DFT results

With GFN1-xTB (tight binding), we obtain for SnSi$_{5}$ [P3m1, no. 156] a lowest optical-branch frequency at the BZ center (negative for an imaginary mode) of 51.01 cm^-1. With DFT-PBEsol, we obtain for Pd5Pb [R32] a lowest optical-branch frequency at the BZ center (negative for an imaginary mode) of 68.24 cm^-1.